Calculated properties

We ran DFT-r2SCAN on a B interstitial in intermetallic Li₅Sr₂Pd₅ (space group Pmmm) and found that its binding energy for single-B insertion is -0.82 eV, its excess volume of the cell with one added B atom over the pristine cell is 15.9 Å3 and its difference in total cell magnetic moment (with minus without one interstitial B atom) is 0.00 μ_B.

When a B interstitial in ScNbP (scandium niobium phosphide) (space group Pnma) is calculated with DFT-r2SCAN, the binding energy for single-B insertion is -0.98 eV, the excess volume of the cell with one added B atom over the pristine cell is 8.8 Å3 and the difference in total cell magnetic moment (with minus without one interstitial B atom) is 0.00 μ_B.